Calculated properties

Formula, System, Method, Remark, Result
Ga2O3 in the amorphous state, "Ga atom (bonded to 4 O; 2.53 Å from the defect) at an O vacancy (charge +2; the missing O was bonded to 2 Ga; nearest metals Ga at 2.5 Å, Ga at 2.9 Å, Ga at 3.2 Å, Ga at 3.4 Å and Ga at 3.6 Å)", LAK on r²SCAN geometries, such values missed their lab check; a learned potential made the glass; includes a lasting rearrangement of the glass, gallium-71 quadrupolar coupling C_Q 12.4 MHz
amorphous 1:4:1 indium-gallium-zinc oxide, "Ga atom (bonded to 5 O; to 4 O without the defect; 3.71 Å from the defect) at an O vacancy holding one H (charge -1; as H on metal; the missing O was bonded to 2 Ga; nearest metals Ga at 1.9 Å, Ga at 2.3 Å, Zn at 2.6 Å, Ga at 2.9 Å and Zn at 3.0 Å)", DFT-r2SCAN, "such values missed their lab check; a learned potential made the glass; metals trap two of the electrons, and in HSE06 such forms are almost never as stable as charge +1", gallium-71 quadrupolar coupling C_Q 14.9 MHz; EFG tensor asymmetry 0.83
amorphous oxide of Ga and Zn in the atomic ratio 1:2, "Ga atom (bonded to 4 O; 3.70 Å from the defect) at an O vacancy with one H 2.4 Å away (charge -1; as H on metal; the missing O was bonded to 1 Ga and 3 Zn; the metals nearest to the vacant site are Zn at 1.6 Å, Ga at 1.8 Å, Zn at 2.0 Å, Zn at 2.5 Å and Zn at 3.5 Å)", DFT-r2SCAN, "such values missed their lab check; a learned potential made the glass; metals trap two of the electrons, and in HSE06 such forms are almost never as stable as charge +1", gallium-71 quadrupolar coupling C_Q -20.1 MHz; EFG tensor asymmetry 0.80
amorphous 2:3:1 indium-gallium-zinc oxide, "Ga atom (bonded to 6 O at 1.92 to 2.26 Å), defect-free quenched configuration #4", r²SCAN with semicore states, "such values missed their lab check; a learned potential made the glass; the sign means little, as η is near 1", gallium-71 quadrupolar coupling C_Q 12.3 MHz
amorphous In-Ga oxide (In:Ga = 1:1), "Ga atom (bonded to 4 O; 2.73 Å from the defect) at interstitial H (charge -1; as a hydroxyl; nearest metals Ga at 2.3 Å, In at 2.6 Å, In at 2.7 Å, Ga at 2.7 Å and Ga at 2.7 Å)", LAK on r²SCAN geometries, "such values missed their lab check; a learned potential made the glass; metals trap two of the electrons, and in HSE06 such forms are almost never as stable as charge +1; includes a lasting rearrangement of the glass", gallium-71 quadrupolar coupling C_Q 23.8 MHz
amorphous oxide of In and Ga in the atomic ratio 1:2, "Ga atom (bonded to 5 O; 3.90 Å from the defect) at an O vacancy holding one H (charge -1; as H on metal; the missing O was bonded to 3 Ga; nearest metals Ga at 1.6 Å, In at 2.2 Å, Ga at 2.3 Å, Ga at 2.9 Å and Ga at 3.4 Å)", HSE06 on r²SCAN geometries, "such values missed their lab check; a learned potential made the glass; metals trap two of the electrons, and in HSE06 such forms are almost never as stable as charge +1", gallium-71 quadrupolar coupling C_Q 14.1 MHz
amorphous InGaZnO4 generated with a cooling rate of 3 K/ps, "Ga atom (bonded to 6 O at 1.92 to 2.13 Å), defect-free quenched configuration #6", r²SCAN with semicore states, such values missed their lab check; a learned potential made the glass, gallium-71 quadrupolar coupling C_Q 14.3 MHz
amorphous 5:1:3 indium-gallium-zinc oxide, "Ga atom (bonded to 5 O at 1.81 to 2.20 Å), defect-free quenched configuration #6", r²SCAN with semicore states, "such values missed their lab check; a learned potential made the glass; the sign means little, as η is near 1", gallium-71 quadrupolar coupling C_Q -25.1 MHz
amorphous oxide of Ga and Zn in the atomic ratio 1:1, "Ga atom (bonded to 4 O; 3.11 Å from the defect) at an O vacancy (charge 0; the missing O was bonded to 2 Ga and 1 Zn; nearest metals Ga at 1.2 Å, Ga at 1.7 Å, Zn at 2.7 Å, Ga at 3.1 Å and Zn at 3.3 Å)", LAK on r²SCAN geometries, such values missed their lab check; a learned potential made the glass, gallium-71 quadrupolar coupling C_Q 32.1 MHz
amorphous 1:1:2 indium-gallium-zinc oxide, "Ga atom (bonded to 4 O; 3.34 Å from the defect) at an O vacancy (charge +2; the missing O was bonded to 4 Zn; nearest metals Zn at 2.2 Å, Zn at 2.5 Å, Zn at 2.6 Å, Ga at 3.3 Å and Ga at 3.6 Å)", HSE06 on r²SCAN geometries, such values missed their lab check; a learned potential made the glass, gallium-71 quadrupolar coupling C_Q 19.3 MHz
amorphous In-Ga oxide (In:Ga = 2:1), "Ga atom (bonded to 4 O; 3.52 Å from the defect) at interstitial H (charge -1; as a hydroxyl; nearest metals Ga at 2.4 Å, In at 2.5 Å, In at 2.7 Å, In at 2.9 Å and In at 3.0 Å)", HSE06 on r²SCAN geometries, "such values missed their lab check; a learned potential made the glass; the structure isn't a minimum in HSE06; it may ionize in a larger cell; metals trap two of the electrons, and in HSE06 such forms are almost never as stable as charge +1", gallium-71 quadrupolar coupling C_Q 16.6 MHz
amorphous oxide of Ga and Zn in the atomic ratio 2:1, "Ga atom (bonded to 4 O; 3.08 Å from the defect) at interstitial H (charge -1; as H on metal; nearest metals Ga at 1.6 Å, Ga at 2.7 Å, Zn at 3.0 Å, Zn at 3.0 Å and Ga at 3.1 Å)", DFT-r2SCAN, such values missed their lab check; a learned potential made the glass; usually not the lowest form at this charge, gallium-71 quadrupolar coupling C_Q -19.8 MHz; EFG tensor asymmetry 0.12
amorphous oxide of In and Ga in the atomic ratio 1:5, "Ga atom (bonded to 4 O at 1.86 to 1.90 Å), defect-free quenched configuration #7", r²SCAN with semicore states, such values missed their lab check; a learned potential made the glass, gallium-71 quadrupolar coupling C_Q 20.2 MHz
amorphous oxide of Ga and Zn in the atomic ratio 5:1, "Ga atom (with a share of the trapped electrons; neighbours O at 1.85, 1.87 and 1.89 Å; nearest metal Ga at 2.39 Å; 3.36 Å from the defect) at interstitial H (charge -1; as a hydroxyl; nearest metals Ga at 2.3 Å, Ga at 2.5 Å, Ga at 2.6 Å, Zn at 2.7 Å and Ga at 2.9 Å)", LAK on r²SCAN geometries, such values missed their lab check; a learned potential made the glass; metals trap two of the electrons, gallium-71 quadrupolar coupling C_Q -19.7 MHz; EFG tensor asymmetry 0.10
amorphous oxide of In and Ga in the atomic ratio 3:1, "Ga atom (bonded to 4 O; 3.10 Å from the defect) at interstitial H (charge +1; as a hydroxyl; nearest metals Ga at 2.2 Å, In at 2.6 Å, In at 3.0 Å, Ga at 3.1 Å and In at 3.2 Å)", LAK on r²SCAN geometries, "such values missed their lab check; a learned potential made the glass; the sign means little, as η is near 1", gallium-71 quadrupolar coupling C_Q 20.5 MHz
amorphous 3:2:1 indium-gallium-zinc oxide, "Ga atom (bonded to 4 O; 2.51 Å from the defect) at interstitial H (charge -1; as a hydroxyl; nearest metals Ga at 2.3 Å, Ga at 2.5 Å, In at 2.6 Å, In at 3.1 Å and In at 3.2 Å)", LAK on r²SCAN geometries, "such values missed their lab check; a learned potential made the glass; metals trap two of the electrons, and in HSE06 such forms are almost never as stable as charge +1; includes a lasting rearrangement of the glass", gallium-71 quadrupolar coupling C_Q 18.6 MHz
amorphous In-Ga-Zn oxide (In:Ga:Zn = 5:1:6), "Ga atom (bonded to 4 O; 3.92 Å from the defect) at an O vacancy (charge 0; the missing O was bonded to 4 Zn; nearest metals Zn at 1.6 Å, Zn at 1.6 Å, Zn at 1.7 Å, Zn at 2.1 Å and Ga at 3.5 Å)", LAK on r²SCAN geometries, such values missed their lab check; a learned potential made the glass, gallium-71 quadrupolar coupling C_Q -11.0 MHz
amorphous 1:3:6 indium-gallium-zinc oxide, "Ga atom (with a share of the trapped electrons; neighbours O at 1.92, 1.93 and 1.94 Å; nearest metal Zn at 2.41 Å; 3.89 Å from the defect) at an O vacancy holding one H (charge -1; as H on metal; the missing O was bonded to 1 Ga and 3 Zn; nearest metals Ga at 1.8 Å, Zn at 2.0 Å, Zn at 2.0 Å, Zn at 2.6 Å and In at 3.3 Å)", HSE06 on r²SCAN geometries, "such values missed their lab check; a learned potential made the glass; it may ionize in a larger cell; metals trap two of the electrons, and in HSE06 such forms are almost never as stable as charge +1; the sign means little, as η is near 1", gallium-71 quadrupolar coupling C_Q -20.6 MHz; EFG tensor asymmetry 0.82
amorphous In-Ga-Zn oxide (In:Ga:Zn = 1:2:1), "Ga atom (bonded to 4 O at 1.81 to 1.85 Å), defect-free, quenched sample 7", LAK on r²SCAN geometries, such values missed their lab check; a learned potential made the glass, gallium-71 quadrupolar coupling C_Q -18.2 MHz